Compound; System; Theory; Result
gas-phase ligand exchange between BHCl2 and SiH4 to form BH2Cl and SiH3Cl; -; ωB97X-D3(BJ); "B–Cl interatomic distance for the bond that reacts in the first reactant 1.74 Å; first-reactant Mayer bond order for the B–Cl bond that undergoes reaction 1.32; net charge on the B atom in reactant 1 by Hirshfeld partitioning 0.16 e; r(Si-H) for the reacting bond of reactant 2 1.48 Å; BO_Mayer(Si–H) of the reacting bond in reactant 2 0.96; q(Si) (Hirshfeld, second reactant) 0.29 e"
first-order saddle point on the gas-phase ligand-exchange pathway from ZrCl4 + BBr3 to ZrBrCl3 + BBr2Cl; S = 0 pathway, step 2 of 2; ωB97X-D3(BJ); "d(B–Cl) for the bond formed by the reaction 1.79 Å; B-Cl MBO (bond formed on reaction) 1.26"